First-principles data

compound; case; method; remark; minimum energy thermochemically required for the reaction at 0 K [eV]
the gas-phase dissociative ionization e⁻ + AlH(NHMe) → AlH⁺ + NHMe + 2 e⁻; -; r²SCAN-D4//ωB97X-D3(BJ); not checked against measurements; 10.91
gas-phase dissociative ionization e⁻ + nPr → C3H6 + H⁺ + 2 e⁻; parent molecule: propyl radical; r²SCAN-D4//ωB97X-D3(BJ); not checked against measurements; 15.19
gas-phase ion-pair formation e⁻ + InMe2(OH2) → InMe2⁻ + H2O⁺ + e⁻; -; ωB97M-V//ωB97X-D3(BJ); not checked against measurements; 11.55
gas-phase ion-pair formation e⁻ + Htriaz → (CH3)2CHNN⁻ (as loosely held pieces) + NHiPr⁺ (rearranged) + e⁻; parent molecule: 1,3-diisopropyltriazene; r²SCAN-D4//ωB97X-D3(BJ); not checked against measurements; 6.14
the gas-phase ion-pair formation e⁻ + AlMe(OSiH3) → AlMe⁺ + SiH3O⁻ + e⁻; -; r²SCAN-D4//ωB97X-D3(BJ); not checked against measurements; 8.86
dissociative electron attachment to gas-phase TiClBr₃ yielding TiBr₃⁻ + Cl; -; B2GP-PLYP-D3(BJ)//ωB97X-D3(BJ); not checked against measurements; 1.94
the gas-phase dissociative electron attachment e⁻ + MoCl(OH) → MoCl⁻ + OH; -; CCSD(T)//ωB97X-D3(BJ); "not checked against measurements; a ground state's spin is unsure"; 2.86
dipolar dissociation (DD) channel e⁻ + NiCl(OH) → Cl⁻ + [Ni(OH)]⁺ + e⁻ (gas phase); -; PBE0-D3(BJ)//ωB97X-D3(BJ); not checked against measurements; 9.04